Calculated properties

Compound, Space group, System, Theory, Sb Mössbauer isomer shift with respect to InSb [mm/s], Sb Mössbauer quadrupole coupling constant e²qQ [mm/s], Principal EFG component Vzz at the Sb site [×10²¹ V/m²], Electric field gradient asymmetry η at the antimony nucleus
TlAgSbBr6, P-31c, Mössbauer signal from 121Sb nuclei, r2SCAN+rVV10, -8.29, -0.51, 1.17, 0.00